Al₂SbAs (P4̄m2), Si on the As site (Si_As), ordered phase of the alloy / DD-RSH-CAM / minimum Si–Al interatomic distance in charge state 0 2.43 Å / displacement of Si from the lattice site in charge state 0 0.02 Å